Calculated properties

[GGA-PBEsol] wurtzite-type GaN with lutetium substituted on 16.7% of the cation sites, (0001) film, -2% biaxial strain, one Ga40Lu8N48 SQS (remark: the same calculation in r2SCAN+rVV10 missed its lab check): optical permittivity perpendicular to c = 6.04, optical permittivity along c = 6.29
[GGA-PBEsol] wurtzite-type GaN with scandium substituted on 41.7% of the cation sites, (0001) film, +3% biaxial strain, one Ga28Sc20N48 SQS (remark: the same calculation in r2SCAN+rVV10 missed its lab check): optical permittivity perpendicular to c = 6.52, optical permittivity along c = 6.82